According to MACE-MPA-0 (machine-learned potential), Pt3Pd5 (space group Cmm2, no. 35) has a mean atomic volume of 15 A^3/atom. According to PBE, NbWTe4 (space group P-6m2, no. 187) (+3.6% uniaxial strain along [1-100]) has a theoretical bandgap of 0.0 eV. According to PBE, a 2D sheet of HfSe2 has a directionally averaged hole effective mass (harmonic mean) of 0.182 mₑ and an average in-plane Young's modulus Y_2D of 66.22 N/m. At the PET-MAD-S 1.6 (machine-learned potential) level, Sr2NCl (space group R-3m, no. 166) shows a softest optical mode frequency at q = 0 (negative if unstable) of 106.3 cm⁻¹.